{"formula": "TaTeS", "sg": "P21/m", "xc": "vdW-DF3-opt2", "net moment [μB per atom]": 0.00}
{"formula": "Y3MgZn4", "sg": "P4/mmm", "xc": "r²SCAN", "net moment [μB per atom]": 0.00}
{"formula": "SnVO4", "sg": "Cmmm", "xc": "HSE06", "remark": "the magnetic order is undecided", "net moment [μB per atom]": 0.17}
{"formula": "LaPt4Ga6", "sg": "P-6m2", "xc": "r²SCAN", "net moment [μB per atom]": 0.00}